DFT results

VNb7O20 (space group Immm) by r2SCAN → volume 13.9 Å³/atom
AuV3C2 (space group P-3m1), spin polarisation off by r2SCAN → volume 11.3 Å³/atom
KSrSiTe3 (space group Cmce) by r2SCAN → volume 38.0 Å³/atom
Pd12Ag6Tl (space group R-3) by r2SCAN → volume 15.9 Å³/atom
MgCaSe2 (space group Fd-3m) by r2SCAN+rVV10 → volume 22.9 Å³/atom
Be2ZnMgTe4 (space group Pc) by r2SCAN → volume 26.6 Å³/atom
SbSe2 (space group P-3m1) by r2SCAN+rVV10 → volume 26.5 Å³/atom
HfPdS2 (space group P3m1) by r2SCAN → volume 19.2 Å³/atom
WAg4S5 (space group I-4) by r2SCAN+rVV10 → volume 22.0 Å³/atom
Mn5Sc3Ti4O16 (space group P2) by r2SCAN → volume 11.7 Å³/atom
Nb3Hf2Ge4 (space group Pnma) by r2SCAN → volume 17.3 Å³/atom
FeAsO7S (space group P-3) by r2SCAN+U+rVV10 → volume 11.1 Å³/atom